DFT results

1. clean (110) facet of W, HfCl4 adsorbed on a full inhibitor layer of diethyl disulfide (bound by Et2S2 → 2 C2H5S*; 2.7 per nm²), 1.48 nm² cell: optB88-vdW//r2SCAN+rVV10 (remark: not checked against measurements) molecular E$_{ads}$, negative for exothermic adsorption -0.62 eV
2. SiOCH, modeled as methylated amorphous SiO$_2$ with 2.8 Si-CH$_3$ and 1.4 OH per nm², trichloro(cyclopentadienyl)hafnium adsorbed, 1.45 nm² cell: optB88-vdW//r2SCAN+rVV10 (remark: not checked against measurements; one patch of a glass that a learned potential made; the slab may have a lower form) molecular E$_{ads}$, negative for exothermic adsorption -0.87 eV
3. bare (100) face of TiN, bis(cyclopentadienyl)ruthenium adsorbed on a full inhibitor layer of acetylacetone (enol) (bound by Hacac → C5H7O2* + ½ H2; 3.4 per nm²), less one molecule per cell,, 1.78 nm² cell: optB88-vdW//r2SCAN+rVV10 (remark: not checked against measurements) molecular E$_{ads}$, negative for exothermic adsorption -0.68 eV
4. amorphous Si$_3$N$_4$, surface groups: 4.3 NH$_2$/nm² + 4.3 NH/nm², tricarbonyl(1,3-cyclohexadiene)ruthenium adsorbed, 1.16 nm² cell: r2SCAN+rVV10 (remark: not checked against measurements; one patch of a glass that a learned potential made; the slab has a lower form) molecular E$_{ads}$, negative for exothermic adsorption -0.80 eV
5. clean (111) facet of Cu, bis(ethylcyclopentadienyl)ruthenium adsorbed on a full inhibitor layer of 1-hexyne (bound by BuCCH → C6H9* + ½ H2; 6.1 per nm²), less one molecule per cell,, 1.48 nm² cell: optB88-vdW//r2SCAN+rVV10 (remark: not checked against measurements) molecular E$_{ads}$, negative for exothermic adsorption -1.00 eV
6. clean (0001) facet of Ru, tricarbonyl(1,3-cyclohexadiene)ruthenium adsorbed on a full inhibitor layer of acetic acid (bound by AcOH → C2H3O2* + ½ H2; 7.6 per nm²), 1.57 nm² cell: rev-vdW-DF2//r2SCAN+rVV10 (remark: not checked against measurements) molecular E$_{ads}$, negative for exothermic adsorption -0.39 eV
7. bare Co(0001), (ethylcyclopentadienyl)(pyrrolyl)ruthenium adsorbed, 0.84 nm² cell: RPBE//r2SCAN+rVV10 (remark: not checked against measurements; crowded by its periodic images; the adsorbed molecule has a nearly broken bond) molecular E$_{ads}$, negative for exothermic adsorption -0.18 eV
8. amorphous HfO2 with 6.7 OH per nm², trimethoxy(propyl)silane adsorbed, 1.19 nm² cell: ωB97M-V//r2SCAN+rVV10 (remark: not checked against measurements; one patch of a glass that a learned potential made) molecular E$_{ads}$, negative for exothermic adsorption -1.67 eV
9. Cu$_2$O(100) model of the Cu native oxide, with 5.6 bridging OH sites per nm², tricarbonyl(trimethylenemethane)ruthenium adsorbed on a full inhibitor layer of 3-hexyne (bound by hexyne + H* → C6H11*; 2.8 per nm²), less one molecule per cell,, 1.43 nm² cell: optB88-vdW//r2SCAN+rVV10 (remark: not checked against measurements) molecular E$_{ads}$, negative for exothermic adsorption -1.01 eV
10. amorphous Ta$_2$O$_5$ with 4.7×10¹⁴ OH/cm², bis(dimethylamino)dimethylsilane adsorbed, 1.27 nm² cell: ωB97M-V//r2SCAN+rVV10 (remark: not checked against measurements; one patch of a glass that a learned potential made; the slab has a lower form) molecular E$_{ads}$, negative for exothermic adsorption -1.32 eV
11. amorphous TiO$_2$ with 4.1×10¹⁴ OH/cm², H2O adsorbed on a full inhibitor layer of trimethoxy(propyl)silane (bound by Si(nPr)(OMe)3 + H* → SiC5H13O2* + CH4O; 2.0 per nm²), 1.46 nm² cell: r2SCAN+rVV10 (remark: this method missed its lab check on layers' densities and losses; one patch of a glass that a learned potential made; the reference surface relaxed to a lower form) molecular E$_{ads}$, negative for exothermic adsorption -0.92 eV
12. clean (110) facet of Mo, dicarbonyl(cyclopentadienyl)(ethyl)ruthenium adsorbed, 1.12 nm² cell: rev-vdW-DF2//r2SCAN+rVV10 (remark: this method missed its lab check on desorption) molecular E$_{ads}$, negative for exothermic adsorption -3.86 eV
13. amorphous Al$_2$O$_3$ with 7.2×10¹⁴ OH/cm², HfCl4 adsorbed on a full inhibitor layer of butylphosphonic acid (bound by BuPO3H2 + OH* → PC4H10O3* + H2O; 5.4 per nm²), less one molecule per cell,, 1.11 nm² cell: ωB97M-V//r2SCAN+rVV10 (remark: not checked against measurements; it binds more strongly between the inhibitors; one patch of a glass that a learned potential made; the reference layer relaxed to a lower form; the slab has a lower form) molecular E$_{ads}$, negative for exothermic adsorption -0.97 eV
14. bare Pt(111), tricarbonyl(trimethylenemethane)ruthenium adsorbed on a full inhibitor layer of (dimethylamino)trimethylsilane (bound by SiMe3(NMe2) → SiC5H14N* + ½ H2; 1.8 per nm²), less one molecule per cell,, 1.67 nm² cell: r2SCAN+rVV10 (remark: not checked against measurements) molecular E$_{ads}$, negative for exothermic adsorption -4.08 eV